a single Ag adatom on Al(111) under 1.5% of biaxial tension by RPBE (remark: not checked against measurements) -> Ed (hopping, easiest direction) 0.073 eV, activation energy for adatom exchange with a surface atom 0.586 eV
a single Ru adatom on Cu(111) under 1.5% of biaxial compression by PBEsol (remark: not checked against measurements) -> Ed (hopping, easiest direction) 0.025 eV